First-principles data

| crystal | symmetry | functional | result |
|---|---|---|---|
| FeSn3(PO4)6 | No. 146 | r2SCAN+U | magnetic moment 0.24 μ_B/atom |
| Ba4O3 | P-43m | r2SCAN+rVV10 | mean atoms-in-molecules (AIM) basin volume for Ba 36.9 Å3; mean atoms-in-molecules (AIM) basin volume for O 21.4 Å3 |
| Sc8P4S3 | No. 12 | r2SCAN | ρλ figure of merit along the worst transport axis 29.0 ×10⁻¹⁶ Ω m² |
| ZrAgZn | No. 187 | r2SCAN | elastic stiffness constant C11 206 GPa; elastic stiffness constant C12 73.7 GPa; elastic stiffness constant C13 68.9 GPa; elastic stiffness constant C33 164 GPa; elastic stiffness constant C44 23.4 GPa |
| FrSbTeO6 | Imma | r2SCAN | effective electron mass in the a direction 0.27 m_0; electron effective mass along [001] 0.28 m_0; b-axis electron effective mass 0.28 m_0 |
| BaAgZnGe2 | No. 119 | r2SCAN | DOS at the Fermi level 0.29 per eV per atom |
| C6H5BKN3 | No. 2 | r2SCAN+rVV10 | elastic stiffness constant C45 0.4 GPa; elastic stiffness constant C46 0.1 GPa; elastic stiffness constant C56 0.0 GPa |
| Cr2(PO4)3 | No. 14 | r2SCAN+U | volume per atom 11.7 Å³ per atom |